Computed values

thermal ALD of Rh on Rh(111) using RhCl3 and (CH3)2NNH2, doses: 10 Pa for 2 s then 100 Pa for 10 s, with 5 s purges | a mean-field microkinetic model on optB88-vdW//rev-vdW-DF2 (worse than guessing on published processes) (remark: this model missed its lab check; no growth of Rh; that may be false, as this functional puts deposition too far uphill) | net Rh growth per cycle at 100 °C: 0.00 atoms/nm²
thermal ALD of RhSi on Si-terminated MnP-type RhSi(011) (axes b < a < c) from [RhCl(CO)2]2, then Si2H6, doses: 10 Pa for 2 s then 100 Pa for 10 s, with 5 s purges | a mean-field microkinetic model on rev-vdW-DF2 (worse than guessing on published processes) (remark: this model missed its lab check; growth from the precursor alone may be false; the model has no sink for the precursor's carbon, so any that stays limits growth; some by-products' volatility is assumed; saturation is unsure, as dense layers rebuild the surface; self-limited growth, with solid SiC favoured) | net Rh growth per cycle at 200 °C: 3.6 atoms/nm² | net Si growth per cycle at 200 °C: 4.8 atoms/nm²